First-principles data

PET-OMAD-S (machine-learned potential) predicts that AgInBi in F-43m has a shear modulus (Hill average) of 2.23 GPa, a Young's modulus (Hill average) of 6.60 GPa, an elastic constant C11 of 62.35 GPa, an elastic constant C12 of 52.76 GPa, an elastic constant C44 of 1.26 GPa and a Poisson's ratio (Hill average) of 0.480.
r2SCAN+rVV10 gives Ni substituting for Ta in Ta3Sn in Pm-3n (1 in 24) a density of states within about 0.4 eV of the Fermi level of 0.774 states/eV per atom.
rev-vdW-DF2 gives La2Ru2Al in Immm a density of states within about 0.2 eV of the Fermi level of 0.635 states/eV per atom.
HSE06 predicts that Te substituting for Cl in a sheet of HfS2Cl2 (1 in 12) has a theoretical widest gap near the Fermi level of 1.650 eV, a theoretical gap between filled and empty levels of 1.650 eV, a net spin moment of the cell of 1 μB and a largest spin moment on one atom of 0.590 μB.
PBEsol gives Y2Au2Zn2Hg in C2/m a formation energy of -0.62 eV per atom.
MACE-MPA-0 (machine-learned potential) gives a Vac_V⁰ center (8-fold site) in V5P3 in P63/mcm (P-rich case, periodic cell with 32 atoms) a formation energy of -0.10 eV.
r2SCAN gives Ta5Re6Si in Cmmm a volume of 15.8 Å³ per atom.
HSE06 gives a (001)-oriented TaNb5Mo6 surface in Immm (film 20.3 angstroms in thickness) a density of states within about 0.2 eV of the Fermi level of 0.627 states/eV per atom.
PET-OMat-S (machine-learned potential) predicts that a neutral Ca interstitial in CaPt3P in I4mm (25-atom cell, from the pure elements) (remark: doubtful: the cell, or its vacuum, may be too small for this result) has a formation energy of 2.54 eV.
r2SCAN predicts that CdZnSnPbAs4 in I-4 has a density of 6.052 g/cm³, a mean distance to the nearest neighbour of 2.551 Å, a lattice constant a of 6.025 Å, a lattice constant c of 12.15 Å, a mean distance from Sn to its 4 nearest neighbours of 2.637 Å and a mean distance from Pb to its 4 nearest neighbours of 2.712 Å.
PBEsol+D3(BJ) gives a neutral Ba-on-La antisite in BaLaAuTe3 in P21/m (24-atom cell, from the pure elements) (remark: doubtful: it includes the strain energy of another functional's geometry) a formation energy of 0.72 eV.
HSE06 gives a Sb_Ga⁰ center (site 4 of 7) in Ga7P6Sb in R3m (supercell size: 42 atoms, reference: pure elements) (remark: doubtful: it includes the strain energy of another functional's geometry) a formation energy of 3.29 eV.
HSE06 gives Na2YInI6 in R3 a theoretical widest gap near the Fermi level of 3.408 eV and a theoretical gap between filled and empty levels of 3.408 eV.
SG4 gives a Cd_Ca center in Ca2MgPd4Sb3 in P-4m2 (on 1 of 8 sublattice sites) (remark: doubtful: it includes the strain energy of another functional's geometry) a substitution energy of 2.47 eV.
r2SCAN predicts that a Hg_Cd center (site 2 of 3) in ordered Mg0.125Cd0.875S in P3m1 (on 1 of 14 sublattice sites) has a theoretical widest gap near the Fermi level of 1.688 eV and a theoretical gap between filled and empty levels of 1.688 eV.
PBEsol predicts that a neutral Eu-on-Bi antisite in EuBi2O4Br in P4/mmm (32-atom cell, from the pure elements) has a formation energy of -3.87 eV.
MACE-MPA-0 (machine-learned potential) gives BeZn2STe2 in P63mc a lowest optical phonon at the zone centre (negative if imaginary) of 24.68 cm⁻¹.
r2SCAN gives a (110)-oriented Au8Ag3In2 surface in Cmmm (film 14.0 angstroms in thickness) (remark: doubtful) a density of states within about 0.2 eV of the Fermi level of 0.294 states/eV per atom.
r2SCAN predicts that CmCl3 in P63/m has a theoretical band gap of 3.64 eV.
PBEsol gives a Cu_Zn⁰ center in Mg3Cu2Zn2P4 in P-3m1 (supercell size: 33 atoms, reference: pure elements) a formation energy of -0.08 eV.
PET-MAD-S 1.6 (machine-learned potential) predicts that a Ge_Bi center in Pd6BBi2 in Fm-3m (on 1 of 8 sublattice sites) has a substitution energy of 0.11 eV.
r2SCAN+D3(BJ) predicts that HfZr2S6 in P-31m has a volume of 22.5 Å³ per atom.
HSE06 gives Ta5WPt2 in P-4m2 a density of states within about 0.4 eV of the Fermi level of 0.644 states/eV per atom.
PET-OMat-S (machine-learned potential) gives a (110)-oriented Mg2NbIr surface in F-43m (film 18.0 angstroms in thickness) a surface energy of 1.48 J/m².
HSE06 predicts that ordered Ti5Ta0.5Nb0.5 in C2/m has a formation energy of 0.10 eV per atom.
r2SCAN gives V2CrRh5 in Amm2 (remark: not the ground state) a net magnetic moment of 0.32 μB per atom.
HSE03 predicts that the (11-20) surface of ScSH in P-6m2 (3.5 Å film) has a theoretical smallest direct gap of 1.181 eV.
RS-DDH predicts that Se substituting for I (site 1 of 2) in CsRb2YI6 in R3 (1 in 18) has a theoretical gap between filled and empty levels of 3.284 eV, a net spin moment of the cell of 1 μB and a largest spin moment on one atom of 0.571 μB.
LDA predicts that a V_Te⁰ center (next to 2 Ge and 3 Sb) in ScGeSbTe4 in P1 (28-atom supercell) has a theoretical widest gap near the Fermi level of 0.238 eV and a theoretical gap between filled and empty levels of 0.238 eV.
GAM predicts that Ag2GaAl6 in C2/m has a density of states within about 0.4 eV of the Fermi level of 0.408 states/eV per atom.
PBEsol gives Rb2PdH2 in I4/mmm a bulk modulus of 16 GPa.
PBEsol predicts that the (110) surface of Zr2AuZn in P4/mmm (8.7 Å film) has a surface energy of 1.65 J/m².